DFT results

1. CuGaOTe (P4/nmm), same cell size and shape as CuAlOTe: DFT-PBEsol density of states within about 0.2 eV of the Fermi energy 0.372 states/eV per atom
2. Ti₃Rh₂Cu₂Al (Pmm2), same cell size and shape as Ti₃Co₂Cu₂Al: DFT-r2SCAN density of states within about 0.2 eV of the Fermi energy 0.676 states/eV per atom
3. WTaMoRu₅ (Cm): vdW-DF-C09 density of states within about 0.2 eV of the Fermi energy 0.888 states/eV per atom
4. HfPdNi2Si4 (Pm), +2.4% uniaxial strain along [001], other dimensions held: DFT (LDA) density of states within about 0.2 eV of the Fermi energy 0.455 states/eV per atom